First-principles data

compound	case	functional	remark	result
substrate-free ZrO$_2$ film with a thickness of 6 cation layers, cut parallel to the (010) plane of the polar Pca21 crystal	polar axis c, 2×1 cell, bare, doped with 1 Ge for Zr per 54 Å² cell, dopants in the outermost cation layer	PBEsol on r²SCAN+rVV10 geometries	not checked against measurements	solution energy E$_{sol}$ of Ge from rutile-type GeO$_2$, with release of monoclinic ZrO$_2$ -0.217 eV per Ge; doping-induced change in the vacuum level difference (dopant-side surface minus opposite surface) -0.18 eV
freestanding Hf$_{0.5}$Zr$_{0.5}$O$_2$ membrane with (001) faces and 6 cation layers, derived from the monoclinic P21/c polymorph	Hf and Zr in alternate planes, 2×1 cell, bare, doped with 1 Ge for Hf per 53 Å² cell, dopants in the outermost cation layer at the face with the lower vacuum level before doping	r²SCAN on r²SCAN+rVV10 geometries	not checked against measurements; includes a lasting rearrangement of the host	solution energy E$_{sol}$ of Ge from rutile-type GeO$_2$, with release of monoclinic HfO$_2$ -0.447 eV per Ge; doping-induced change in the vacuum-level step (face with the higher undoped vacuum level minus face with the lower) -0.68 eV
free-standing rutile (P42/mnm) TiO$_2$(110) slab with 6 cation layers	2×1 cell, bare, doped with 1 Ge for Ti per 38 Å² cell, dopants in the second cation layer	PBEsol on r²SCAN+rVV10 geometries	not checked against measurements	solution energy (taking up rutile GeO2 and giving off rutile TiO2) 0.273 eV per Ge; doping-induced change in the vacuum level difference (dopant-side surface minus opposite surface) -0.02 eV